First-principles data

harmonic transition-state theory on rev-vdW-DF2 run on reaction SiH3CH3* → SiH2CH3* + H* on Si-terminated CoSi2(111) precovered with 6.3 CH2CHCH2 per nm², 1.12 nm² surface supercell (remark: this method missed its lab check on clean surfaces' barriers; the surface itself rearranges; the layer rearranges into a higher form than its reference, and a lower one may exist; the search may have missed a lower arrangement of the layer; no saddle was found on the path) finished: log10 of the backward rate constant in site⁻¹ s⁻¹ at 300 °C and unit coverages = 1.0